Simulation summary

## Ni2ZrSnO6 (R3, No. 146), spins ferromagnetic
r²SCAN results
net moment: 0.40 μB per atom

## Rb2FeSe2O6 (R-3m, No. 166)
r²SCAN results
net moment: 0.36 μB per atom

## Co2PdGeSi2 (P4/mmm, No. 123), at 12 GPa
optB86b-vdW results
net moment: 0.15 μB per atom

## SnMnO4 (P21/c, No. 14)
HSE06 results
net moment: 0.00 μB per atom

## Sr3MgFe2O9 (P-3m1), on the lattice of Ba3MgFe2O9
r²SCAN results
net moment: 0.00 μB per atom

## Cu3RuF7 (Cm)
TASK results
net moment: 0.18 μB per atom

## CaMnF6 (R-3)
GGA-PBEsol results
net moment: 0.38 μB per atom

## Fe2Pd5Ni2Si (P4/mmm)
r²SCAN results
net moment: 0.89 μB per atom

## NaFeCr2O8 (C2/m, No. 12)
r²SCAN results
net moment: 0.42 μB per atom

## Ru3Al2Co7 (P3m1, No. 156)
BEEF-vdW results
net moment: 0.58 μB per atom

## CoFeAl (I4mm, No. 107)
LDA (VWN) results
net moment: 1.00 μB per atom

## CaYCo (Cmcm), spins alternating (001) planes
GGA-PBEsol results
net moment: 0.00 μB per atom